{"compound": "Cd2AsPO6", "system": "2D sheet", "method": "DFT-PBEsol", "remark": "doubtful", "electron affinity [eV]": 6.08}
{"compound": "Ga2SeS", "space_group": "Cm", "system": "2D sheet, 1L", "method": "PBE+D3(BJ)", "electron affinity [eV]": 3.79}
{"compound": "PbSnO2", "space_group": "P4mm", "system": "2D sheet, 1L", "method": "DFT (LDA)", "remark": "doubtful", "electron affinity [eV]": 3.37}
{"compound": "ScGeBiTe4", "system": "2D sheet", "method": "DFT-r2SCAN", "remark": "doubtful", "electron affinity [eV]": 5.00}
{"compound": "zinc-blende InSb", "space_group": "F-43m", "system": "(110) surface, 9.4 Å film", "method": "DFT-HSE06", "electron affinity [eV]": 3.66, "experiment": "electron affinity = 4.59 eV (single crystal, (110) face, photoelectric threshold minus gap)"}
{"compound": "CdHgSeTe", "space_group": "R3m", "system": "(11-20) surface, 6.8 Å film", "method": "DFT-PBE", "electron affinity [eV]": 4.22}
{"compound": "thortveitite-type lutetium pyrosilicate", "system": "(110) facet, slab thickness = 15.8 Å", "method": "DFT-PBE", "electron affinity [eV]": 2.39}
{"compound": "LiNbO3-type lithium tantalate", "system": "(11-20) facet, slab thickness = 5.2 Å", "method": "DFT (LDA)", "electron affinity [eV]": 2.79}
{"compound": "Sn2S3Se", "space_group": "Pm", "system": "2D sheet, 3 ML", "method": "PBE+D3(BJ)", "remark": "doubtful", "electron affinity [eV]": 5.13}
{"compound": "α-quartz SiO2", "space_group": "P3221", "system": "(0001) surface, 7.3 Å film", "method": "DFT-PBE", "electron affinity [eV]": 4.84, "experiment": "SiO2 (amorphous): electron affinity = 0.9 eV (300 K, approximate)"}
{"compound": "Al2S3 (aluminium sulfide)", "space_group": "R-3c", "system": "(10-10) facet, slab thickness = 7.0 Å", "method": "DFT-PBEsol", "electron affinity [eV]": 4.09}
{"compound": "Mg2Zn2S3Se", "space_group": "P3m1", "system": "(11-20) facet, slab thickness = 3.9 Å", "method": "WC", "electron affinity [eV]": 3.10}
{"compound": "β-silicon nitride", "system": "(0001) facet, slab thickness = 4.4 Å", "method": "PBE+D3(BJ)", "electron affinity [eV]": 4.60, "experiment": "Si3N4 (amorphous): electron affinity = 2.1 eV"}
{"compound": "Mg4CdO5", "space_group": "Immm", "system": "(010) facet, slab thickness = 8.8 Å", "method": "DFT-PBE", "electron affinity [eV]": 2.88}
{"compound": "GeBi2Te4", "space_group": "R-3m", "system": "2D sheet, 1L", "method": "DFT-PBEsol", "electron affinity [eV]": 4.28}
{"compound": "β-Ag2Te", "space_group": "P21/c", "system": "(010) surface, 6.6 Å film", "method": "DFT-PBEsol", "electron affinity [eV]": 4.36}